SrLaMg4 (F-43m) by r2SCAN meta-GGA → Sr-site V_zz 0.00 ×10²¹ V/m², La-site V_zz 0.00 ×10²¹ V/m², Mg-site V_zz 0.44 ×10²¹ V/m², Mg-site field-gradient asymmetry parameter 0.00, magnitude of C_Q(Mg) 2.10 MHz, Mg NQR frequency ν_NQR (highest line) 0.631 MHz
BaMg(SeO4)2 (R-3, #148) by r2SCAN meta-GGA → Ba-site V_zz 6.52 ×10²¹ V/m², Ba-site field-gradient asymmetry parameter 0.00, magnitude of C_Q(Ba) 37.2 MHz, Ba NQR frequency ν_NQR (highest line) 18.6 MHz, Mg-site V_zz -0.163 ×10²¹ V/m², Mg-site field-gradient asymmetry parameter 0.00